Calculated properties

cubic BAs, Cl substituting for As, charge +2, no free-carrier scattering, 1e20 defects/cm³
functional: HSE06 (partly with r2SCAN force constants) + T-matrix and Boltzmann transport
remark: the same calculation in r2SCAN missed its lab check on dopants that give free carriers; from a small supercell, whose images affect the defect strongly; rough, as an atom is too loosely held to be harmonic
κL (300 K, defect mass perturbation only): 299 W/mK
κ_lat at 300 K with the defect modeled as a pure force-constant perturbation: 99.6 W/mK